First-principles data

Task: estimate the DFT-PBEsol result for polar orthorhombic (Pca21) ZrO2 with Ge on 12.5% of the cation sites, with the dopants filling adjacent cation planes in turn, normal to the polar phase's a axis (stress-free, Zr28Ge4O64 cell).
Answer: average clamped static dielectric constant 26.2, clamped static relative permittivity along a (long axis) 21.6, constant-strain static dielectric constant, b-axis component 27.7 and κ along the polar axis c (static, fixed strain) 29.5